First-principles data

At the r2SCAN shifted to the HSE06 gap level, monoclinic BaSrH₂F₆ (C2/c) shows a refractive index at 589 nm in a direction 25° from the a axis of 1.47, a refractive index at 589 nm at 58° to the c axis of 1.49 and a refractive index n along [010] at λ = 589 nm of 1.50.
According to r2SCAN+rVV10 shifted to the HSE06 gap, monoclinic K₂TlPaS₄ (P2/m) has a refractive index at 589 nm nearly parallel to a* of 2.24, a refractive index n along [010] at λ = 589 nm of 2.47 and a refractive index at 589 nm at 10° to the c axis of 2.66.
At the r2SCAN shifted to the HSE06 gap level, NaY(NH2)4 (Cc) shows a refractive index at 589 nm at 6° to the c axis of 1.67, a refractive index at 589 nm nearly parallel to a* of 1.71 and a refractive index n along [010] at λ = 589 nm of 1.71.
According to r2SCAN+rVV10 shifted to the HSE06 gap, monoclinic C₄H₅N₃S (P2₁/c) has a refractive index at 589 nm in a direction 39° from the a axis of 1.69, a refractive index at 589 nm at 15° to the c axis of 1.91 and a refractive index n along [010] at λ = 589 nm of 1.98.
At the r2SCAN+rVV10 shifted to the HSE06 gap level, trigonal BSe (P3̄m1) shows an ordinary refractive index at 589 nm of 2.85 and a c-axis refractive index at 589 nm of 2.33.
At the r2SCAN shifted to the HSE06 gap level, rhombohedral Li₄Pu₃AsS₈ (R3̄m) shows an ordinary refractive index at 589 nm of 3.12 and a c-axis refractive index at 589 nm of 2.61.
At the r2SCAN+rVV10 shifted to the HSE06 gap level, monoclinic NaPb₂YBr₈ (P2/m) shows a refractive index at 589 nm at 36° to the c axis of 2.08, a refractive index at 589 nm in a direction 37° from the a axis of 2.10 and a refractive index n along [010] at λ = 589 nm of 2.10.
According to r2SCAN shifted to the HSE06 gap, orthorhombic CsRuTeO₆ (Imma) has a refractive index along the a axis at 589 nm of 3.31, a refractive index n along [010] at λ = 589 nm of 2.37 and a c-axis refractive index at 589 nm of 2.54.
According to r2SCAN shifted to the HSE06 gap, monoclinic RaCrTeO₆ (C2) has a refractive index at 589 nm at 26° to the c axis of 1.88, a principal refractive index at 589 nm (11° from b) of 1.99 and a refractive index at 589 nm in a direction 29° from the a axis of 2.03.
According to r2SCAN+U+rVV10 shifted to the HSE06 gap, monoclinic C₂H₁₂Fe₂N₂O₁₀P₂ (P2₁/c) has a refractive index at 589 nm at 35° to the c axis of 1.72, a refractive index n along [010] at λ = 589 nm of 1.78 and a refractive index at 589 nm in a direction 39° from the a axis of 1.78.
According to r2SCAN+rVV10 shifted to the HSE06 gap, monoclinic Na₃La₂ScSe₆ (C2/m) has a refractive index n for 589 nm light polarised normal to (001) of 2.45, a refractive index n along [010] at λ = 589 nm of 2.64 and a refractive index along the a axis at 589 nm of 2.64.
According to r2SCAN+rVV10 shifted to the HSE06 gap, Ba2SiSe4 (P21/m) has a refractive index at 589 nm nearly parallel to a* of 2.41, a refractive index n along [010] at λ = 589 nm of 2.42 and a refractive index at 589 nm at 8° to the c axis of 2.47.
At the r2SCAN shifted to the HSE06 gap with spin–orbit coupling level, TlLaI (R-3m) shows an ordinary refractive index at 589 nm of 3.63 and a c-axis refractive index at 589 nm of 3.36.
At the r2SCAN+rVV10 shifted to the HSE06 gap level, tetragonal Cs₂SnBr₅Cl (I4mm) shows an ordinary refractive index at 589 nm of 1.94 and a c-axis refractive index at 589 nm of 1.91.
According to r2SCAN shifted to the HSE06 gap, Na2PuSe2S (C2/m) has a refractive index at 589 nm at 11° to the c axis of 2.56, a refractive index at 589 nm in a direction 31° from the a axis of 2.71 and a refractive index n along [010] at λ = 589 nm of 2.73.
At the r2SCAN shifted to the HSE06 gap level, tetragonal SrAl₄Sb₂O₁₂ (I4/m) shows an ordinary refractive index at 589 nm of 1.78 and a c-axis refractive index at 589 nm of 1.81.
At the r2SCAN shifted to the HSE06 gap with spin–orbit coupling level, AgBiP2O7 (P21/c) shows a refractive index n along [010] at λ = 589 nm of 1.88, a refractive index at 589 nm at 55° to the c axis of 1.88 and a refractive index at 589 nm in a direction 33° from the a axis of 1.90.
According to r2SCAN shifted to the HSE06 gap, orthorhombic Sr₂TaN₃ (Cmc2₁) has a refractive index along the a axis at 589 nm of 2.36, a refractive index n along [010] at λ = 589 nm of 2.31 and a c-axis refractive index at 589 nm of 2.27.
According to r2SCAN shifted to the HSE06 gap, ScPaGeO6 (P-31c) has an ordinary refractive index at 589 nm of 2.08 and a c-axis refractive index at 589 nm of 2.06.
At the r2SCAN+U shifted to the HSE06 gap level, LiU3O8 (Amm2) shows a refractive index along the a axis at 589 nm of 2.22, a refractive index n along [010] at λ = 589 nm of 2.22 and a c-axis refractive index at 589 nm of 2.23.
According to r2SCAN+rVV10 shifted to the HSE06 gap, orthorhombic YMnInS₃ (Pnma) has a refractive index along the a axis at 589 nm of 2.90, a refractive index n along [010] at λ = 589 nm of 2.90 and a c-axis refractive index at 589 nm of 2.88.
At the r2SCAN+rVV10 shifted to the HSE06 gap level, hexagonal Nd₃CuSnSe₇ (P6₃) shows an ordinary refractive index at 589 nm of 3.19 and a c-axis refractive index at 589 nm of 3.10.
At the r2SCAN shifted to the HSE06 gap level, orthorhombic Ca₂MnSe₃ (Pnma) shows a refractive index along the a axis at 589 nm of 2.55, a refractive index n along [010] at λ = 589 nm of 2.53 and a c-axis refractive index at 589 nm of 2.54.
According to r2SCAN+U shifted to the HSE06 gap, monoclinic Y₂NiMnO₆ (C2/m) has a refractive index at 589 nm nearly parallel to a* of 2.43, a refractive index n along [010] at λ = 589 nm of 2.44 and a refractive index at 589 nm at 10° to the c axis of 2.48.
At the r2SCAN+rVV10 shifted to the HSE06 gap level, C8H6BCl2N (P-1) shows a refractive index at 589 nm in a direction 4° from the a axis of 1.68, a refractive index n for 589 nm light polarised normal to (001) of 2.05 and a refractive index n along [010] at λ = 589 nm of 2.17.
At the r2SCAN shifted to the HSE06 gap level, monoclinic Sr₂Ca(BO₃)₂ (C2/m) shows a refractive index at 589 nm at 9° to the c axis of 1.69, a refractive index n along [010] at λ = 589 nm of 1.74 and a refractive index at 589 nm nearly parallel to a* of 1.76.
According to r2SCAN shifted to the HSE06 gap, orthorhombic Y₂Zr₂S₇ (Imm2) has a refractive index along the a axis at 589 nm of 3.16, a refractive index n along [010] at λ = 589 nm of 3.28 and a c-axis refractive index at 589 nm of 3.31.
According to r2SCAN shifted to the HSE06 gap, orthorhombic GdFeON (Pca2₁) has a refractive index along the a axis at 589 nm of 2.99, a refractive index n along [010] at λ = 589 nm of 2.49 and a c-axis refractive index at 589 nm of 2.94.
According to r2SCAN shifted to the HSE06 gap, orthorhombic ErSeF (Pnma) has a refractive index along the a axis at 589 nm of 2.44, a refractive index n along [010] at λ = 589 nm of 2.28 and a c-axis refractive index at 589 nm of 2.33.
At the r2SCAN+U shifted to the HSE06 gap level, tetragonal K₃NiF₆ (I4/m) shows an ordinary refractive index at 589 nm of 1.52 and a c-axis refractive index at 589 nm of 1.44.
At the r2SCAN+rVV10 shifted to the HSE06 gap level, monoclinic RbKTeSe₄ (Cm) shows a refractive index n at 589 nm for polarisation normal to (100) of 3.22, a refractive index n along [010] at λ = 589 nm of 3.49 and a c-axis refractive index at 589 nm of 3.77.
According to r2SCAN+rVV10 shifted to the HSE06 gap, monoclinic K₂SrNpTe₄ (P2/m) has a c-axis refractive index at 589 nm of 2.51, a refractive index n at 589 nm for polarisation normal to (100) of 2.54 and a refractive index n along [010] at λ = 589 nm of 2.83.